CaRu2PAs (I4mm), on the lattice of CaFe2PAs by GGA-PBEsol → N(E) within ~0.2 eV of E<sub>F</sub> 0.443 states/eV per atom
CrMnSe<sub>2</sub> (No. 164) by GGA-PBE (remark: not the ground state) → N(E) within ~0.2 eV of E<sub>F</sub> 0.527 states/eV per atom, spin polarisation near the Fermi level 6.66 %, maximum site-projected spin moment 3.878 Bohr magnetons